Calculated properties

crystal	symmetry	system	method	remark	result
SrScO(AsO4)	No. 15	hole carriers	r2SCAN + spin-orbit coupling	-	Seebeck coefficient at 300 K (doping 1e+18 per cm³) 718 μV/K; Seebeck coefficient at 300 K (doping 1e+19 per cm³) 520 μV/K; Seebeck coefficient at 300 K (doping 1e+20 per cm³) 321 μV/K; Seebeck coefficient at 300 K (doping 1e+21 per cm³) 113 μV/K
PbPdO2 (lead palladium oxide)	No. 74	conduction electrons	r2SCAN + spin-orbit coupling	The undoped crystal's own electrons and holes change the coefficient by 10 μV/K or more up to 10²⁰ per cm³ at 300 K, up to 10²⁰ at 600 K and up to 10²⁰ at 900 K, and the second set's often at heavier doping and lower temperature too. Those values, of which some even have their sign reversed, hang on the overlap, and on giving electrons and holes the same relaxation time. r2SCAN can close a real gap. HSE06 gives these bands a gap of 0.94 eV	Seebeck coefficient at 300 K (doping 1e+18 per cm³) 29 μV/K; Seebeck coefficient at 300 K (doping 1e+19 per cm³) -19 μV/K; Seebeck coefficient at 300 K (doping 1e+20 per cm³) -126 μV/K; Seebeck coefficient at 300 K (doping 1e+21 per cm³) -60 μV/K
Ag2SnTe2Se	No. 36	conduction electrons	HSE06 + spin-orbit coupling	-	Seebeck coefficient at 300 K (doping 1e+18 per cm³) -184 μV/K; Seebeck coefficient at 300 K (doping 1e+19 per cm³) -61 μV/K; Seebeck coefficient at 300 K (doping 1e+20 per cm³) -41 μV/K
CaTiTeO6	No. 149	conduction electrons	HSE06 + spin-orbit coupling	-	Seebeck coefficient at 300 K (doping 1e+18 per cm³) -486 μV/K; Seebeck coefficient at 300 K (doping 1e+19 per cm³) -291 μV/K; Seebeck coefficient at 300 K (doping 1e+20 per cm³) -121 μV/K; Seebeck coefficient at 300 K (doping 1e+21 per cm³) -36 μV/K
KSr(CO3)F (potassium strontium carbonate fluoride)	No. 187	hole carriers	r2SCAN + spin-orbit coupling	-	Seebeck coefficient at 300 K (doping 1e+18 per cm³) 663 μV/K; Seebeck coefficient at 300 K (doping 1e+19 per cm³) 465 μV/K; Seebeck coefficient at 300 K (doping 1e+20 per cm³) 267 μV/K; Seebeck coefficient at 300 K (doping 1e+21 per cm³) 80 μV/K
Ba3Si4P6	No. 11	hole carriers	r2SCAN + spin-orbit coupling	The undoped crystal's own electrons and holes change the coefficient by 10 μV/K or more up to 10¹⁹ per cm³ at 900 K, and the second set's often at heavier doping and lower temperature too. Those values hang on the gap, and on giving electrons and holes the same relaxation time. r2SCAN usually makes a gap too narrow. HSE06 gives these bands a gap of 1.08 eV	Seebeck coefficient at 300 K (doping 1e+18 per cm³) 415 μV/K; Seebeck coefficient at 300 K (doping 1e+19 per cm³) 226 μV/K; Seebeck coefficient at 300 K (doping 1e+20 per cm³) 95 μV/K; Seebeck coefficient at 300 K (doping 1e+21 per cm³) 42 μV/K
K2AlF5 (potassium pentafluoroaluminate)	No. 123	conduction electrons	r2SCAN + spin-orbit coupling	-	Seebeck coefficient at 300 K (doping 1e+18 per cm³) -437 μV/K; Seebeck coefficient at 300 K (doping 1e+19 per cm³) -244 μV/K; Seebeck coefficient at 300 K (doping 1e+20 per cm³) -86 μV/K
Y2MgPtO6	No. 14	conduction electrons	HSE06 + spin-orbit coupling	-	Seebeck coefficient at 300 K (doping 1e+18 per cm³) -665 μV/K; Seebeck coefficient at 300 K (doping 1e+19 per cm³) -467 μV/K; Seebeck coefficient at 300 K (doping 1e+20 per cm³) -275 μV/K; Seebeck coefficient at 300 K (doping 1e+21 per cm³) -112 μV/K
Ba2CaSeO6	Fm-3m	electrons	r2SCAN + spin-orbit coupling	-	Seebeck coefficient at 300 K (doping 1e+18 per cm³) -415 μV/K; Seebeck coefficient at 300 K (doping 1e+19 per cm³) -224 μV/K; Seebeck coefficient at 300 K (doping 1e+20 per cm³) -76 μV/K; Seebeck coefficient at 300 K (doping 1e+21 per cm³) -48 μV/K
Mg6HfS8	Fm-3m	electrons	r2SCAN + spin-orbit coupling	-	Seebeck coefficient at 300 K (doping 1e+18 per cm³) -667 μV/K; Seebeck coefficient at 300 K (doping 1e+19 per cm³) -469 μV/K; Seebeck coefficient at 300 K (doping 1e+20 per cm³) -272 μV/K; Seebeck coefficient at 300 K (doping 1e+21 per cm³) -86 μV/K
ZnAl2Se4 (zinc aluminum selenide)	No. 82	hole carriers	HSE06 + spin-orbit coupling	-	Seebeck coefficient at 300 K (doping 1e+18 per cm³) 581 μV/K; Seebeck coefficient at 300 K (doping 1e+19 per cm³) 384 μV/K; Seebeck coefficient at 300 K (doping 1e+20 per cm³) 200 μV/K; Seebeck coefficient at 300 K (doping 1e+21 per cm³) 84 μV/K
BaAs2O6	C2/c	electrons	r2SCAN + spin-orbit coupling	-	Seebeck coefficient at 300 K (doping 1e+18 per cm³) -410 μV/K; Seebeck coefficient at 300 K (doping 1e+19 per cm³) -218 μV/K; Seebeck coefficient at 300 K (doping 1e+20 per cm³) -72 μV/K
Cu9SbAs2S12	I-42m	electrons	HSE06 + spin-orbit coupling	-	Seebeck coefficient at 300 K (doping 1e+18 per cm³) -446 μV/K; Seebeck coefficient at 300 K (doping 1e+19 per cm³) -253 μV/K; Seebeck coefficient at 300 K (doping 1e+20 per cm³) -103 μV/K; Seebeck coefficient at 300 K (doping 1e+21 per cm³) -32 μV/K
YOF	Pnma	electrons	r2SCAN + spin-orbit coupling	-	Seebeck coefficient at 300 K (doping 1e+18 per cm³) -421 μV/K; Seebeck coefficient at 300 K (doping 1e+19 per cm³) -230 μV/K; Seebeck coefficient at 300 K (doping 1e+20 per cm³) -91 μV/K; Seebeck coefficient at 300 K (doping 1e+21 per cm³) -96 μV/K
ScZrTaO6	No. 102	hole carriers	r2SCAN + spin-orbit coupling	-	Seebeck coefficient at 300 K (doping 1e+18 per cm³) 582 μV/K; Seebeck coefficient at 300 K (doping 1e+19 per cm³) 384 μV/K; Seebeck coefficient at 300 K (doping 1e+20 per cm³) 195 μV/K; Seebeck coefficient at 300 K (doping 1e+21 per cm³) 56 μV/K
LuOI (lutetium oxyiodide)	No. 129	hole carriers	r2SCAN + spin-orbit coupling	-	Seebeck coefficient at 300 K (doping 1e+18 per cm³) 609 μV/K; Seebeck coefficient at 300 K (doping 1e+19 per cm³) 419 μV/K; Seebeck coefficient at 300 K (doping 1e+20 per cm³) 263 μV/K; Seebeck coefficient at 300 K (doping 1e+21 per cm³) 114 μV/K
TlYS2	No. 166	conduction electrons	HSE06 + spin-orbit coupling	-	Seebeck coefficient at 300 K (doping 1e+18 per cm³) -590 μV/K; Seebeck coefficient at 300 K (doping 1e+19 per cm³) -392 μV/K; Seebeck coefficient at 300 K (doping 1e+20 per cm³) -201 μV/K; Seebeck coefficient at 300 K (doping 1e+21 per cm³) -58 μV/K
PbZrO3 (lead zirconate)	No. 14	conduction electrons	r2SCAN + spin-orbit coupling	-	Seebeck coefficient at 300 K (doping 1e+18 per cm³) -624 μV/K; Seebeck coefficient at 300 K (doping 1e+19 per cm³) -426 μV/K; Seebeck coefficient at 300 K (doping 1e+20 per cm³) -236 μV/K; Seebeck coefficient at 300 K (doping 1e+21 per cm³) -80 μV/K
BaAl4O7	No. 62	conduction electrons	HSE06 + spin-orbit coupling	-	Seebeck coefficient at 300 K (doping 1e+18 per cm³) -380 μV/K; Seebeck coefficient at 300 K (doping 1e+19 per cm³) -191 μV/K; Seebeck coefficient at 300 K (doping 1e+20 per cm³) -58 μV/K
KAuF6 (potassium hexafluoroaurate)	No. 166	conduction electrons	r2SCAN + spin-orbit coupling	-	Seebeck coefficient at 300 K (doping 1e+18 per cm³) -812 μV/K; Seebeck coefficient at 300 K (doping 1e+19 per cm³) -613 μV/K; Seebeck coefficient at 300 K (doping 1e+20 per cm³) -416 μV/K; Seebeck coefficient at 300 K (doping 1e+21 per cm³) -221 μV/K
Pb2B2O5	No. 1	hole carriers	HSE06 + spin-orbit coupling	-	Seebeck coefficient at 300 K (doping 1e+18 per cm³) 660 μV/K; Seebeck coefficient at 300 K (doping 1e+19 per cm³) 462 μV/K; Seebeck coefficient at 300 K (doping 1e+20 per cm³) 267 μV/K; Seebeck coefficient at 300 K (doping 1e+21 per cm³) 85 μV/K
AgAsTeO6	No. 163	conduction electrons	HSE06 + spin-orbit coupling	-	Seebeck coefficient at 300 K (doping 1e+18 per cm³) -365 μV/K; Seebeck coefficient at 300 K (doping 1e+19 per cm³) -179 μV/K; Seebeck coefficient at 300 K (doping 1e+20 per cm³) -52 μV/K
zinc-blende InAs	F-43m	electrons	r2SCAN + spin-orbit coupling	The undoped crystal's own electrons and holes change the coefficient by 10 μV/K or more up to 10¹⁸ per cm³ at 600 K and up to 10¹⁸ at 900 K, and the second set's often at heavier doping and lower temperature too. Those values hang on the gap, and on giving electrons and holes the same relaxation time. r2SCAN usually makes a gap too narrow. HSE06 gives these bands a gap of 0.32 eV	Seebeck coefficient at 300 K (doping 1e+18 per cm³) -59 μV/K; Seebeck coefficient at 300 K (doping 1e+19 per cm³) -33 μV/K
ordered Sr0.25Ca0.75O	No. 221	hole carriers	HSE06 + spin-orbit coupling	-	Seebeck coefficient at 300 K (doping 1e+18 per cm³) 652 μV/K; Seebeck coefficient at 300 K (doping 1e+19 per cm³) 455 μV/K; Seebeck coefficient at 300 K (doping 1e+20 per cm³) 268 μV/K; Seebeck coefficient at 300 K (doping 1e+21 per cm³) 132 μV/K
Ca2MgSbN	No. 123	conduction electrons	HSE06 + spin-orbit coupling	-	Seebeck coefficient at 300 K (doping 1e+18 per cm³) -27 μV/K; Seebeck coefficient at 300 K (doping 1e+19 per cm³) -132 μV/K; Seebeck coefficient at 300 K (doping 1e+20 per cm³) -28 μV/K
Al2WO6	No. 136	conduction electrons	r2SCAN + spin-orbit coupling	-	Seebeck coefficient at 300 K (doping 1e+18 per cm³) -516 μV/K; Seebeck coefficient at 300 K (doping 1e+19 per cm³) -320 μV/K; Seebeck coefficient at 300 K (doping 1e+20 per cm³) -142 μV/K; Seebeck coefficient at 300 K (doping 1e+21 per cm³) -40 μV/K
α-arsenic triselenide	-	conduction electrons	HSE06 + spin-orbit coupling	-	Seebeck coefficient at 300 K (doping 1e+18 per cm³) -618 μV/K; Seebeck coefficient at 300 K (doping 1e+19 per cm³) -420 μV/K; Seebeck coefficient at 300 K (doping 1e+20 per cm³) -227 μV/K; Seebeck coefficient at 300 K (doping 1e+21 per cm³) -59 μV/K
LiYMo2O8 (lithium yttrium molybdate)	No. 2	hole carriers	HSE06 + spin-orbit coupling	The holes are so heavy that they may hop rather than move in bands, which the calculation assumes	Seebeck coefficient at 300 K (doping 1e+18 per cm³) 758 μV/K; Seebeck coefficient at 300 K (doping 1e+19 per cm³) 560 μV/K; Seebeck coefficient at 300 K (doping 1e+20 per cm³) 361 μV/K; Seebeck coefficient at 300 K (doping 1e+21 per cm³) 163 μV/K
CoSc7Cl12	R-3	electrons	HSE06 + spin-orbit coupling	The electrons are so heavy that they may hop rather than move in bands, which the calculation assumes	Seebeck coefficient at 300 K (doping 1e+18 per cm³) -747 μV/K; Seebeck coefficient at 300 K (doping 1e+19 per cm³) -549 μV/K; Seebeck coefficient at 300 K (doping 1e+20 per cm³) -350 μV/K; Seebeck coefficient at 300 K (doping 1e+21 per cm³) -146 μV/K
NaCl-type erbium bismuthide	-	hole carriers	r2SCAN + spin-orbit coupling	The undoped crystal's own electrons and holes change the coefficient by 10 μV/K or more up to 10²¹ per cm³ at 300 K, up to 10²¹ at 600 K and up to 10²¹ at 900 K, and the second set's often at heavier doping and lower temperature too. Those values, of which some even have their sign reversed, hang on the overlap, and on giving electrons and holes the same relaxation time. r2SCAN can close a real gap. In the DFT code and without spin-orbit coupling, HSE06 gives these bands no gap	Seebeck coefficient at 300 K (doping 1e+18 per cm³) -6 μV/K; Seebeck coefficient at 300 K (doping 1e+19 per cm³) -6 μV/K; Seebeck coefficient at 300 K (doping 1e+20 per cm³) -6 μV/K; Seebeck coefficient at 300 K (doping 1e+21 per cm³) -1 μV/K
TiNb2O7 (titanium niobium oxide)	No. 8	conduction electrons	HSE06 + spin-orbit coupling	-	Seebeck coefficient at 300 K (doping 1e+18 per cm³) -543 μV/K; Seebeck coefficient at 300 K (doping 1e+19 per cm³) -346 μV/K; Seebeck coefficient at 300 K (doping 1e+20 per cm³) -162 μV/K; Seebeck coefficient at 300 K (doping 1e+21 per cm³) -10 μV/K
GaSiO3	No. 162	conduction electrons	HSE06 + spin-orbit coupling	-	Seebeck coefficient at 300 K (doping 1e+18 per cm³) -379 μV/K; Seebeck coefficient at 300 K (doping 1e+19 per cm³) -191 μV/K; Seebeck coefficient at 300 K (doping 1e+20 per cm³) -59 μV/K; Seebeck coefficient at 300 K (doping 1e+21 per cm³) -54 μV/K